Computed values

[r²SCAN] ZnSe, Li substitutional on Zn, charge -1, atom: Se with 3 Zn at 2.41 Å and 1 Li at 2.47 Å, 2.5 Å from the defect: ground-state partial charge on selenium from Bader analysis = -0.89 e, Se Bader charge variation ΔQ with respect to the perfect lattice = -0.09 e
[r²SCAN] 2H-WSe₂, complex formed by H at an interstitial site and a Nb substitutional on W, 2H phase, at the experimental lattice parameters, q = 0: average Bader charge of 4 Se atoms 2.4 Å from the defect center = -0.57 e, average Bader charge of 2 W atoms 2.5 Å from the defect center = 1.17 e, average Bader charge of 2 Se atoms 3.3 Å from the defect center = -0.51 e, average Bader charge of 2 Se atoms 3.4 Å from the defect center = -0.60 e, average Bader charge of 2 W atoms 3.4 Å from the defect center = 1.07 e, average Bader charge of 2 W atoms 4.2 Å from the defect center = 1.06 e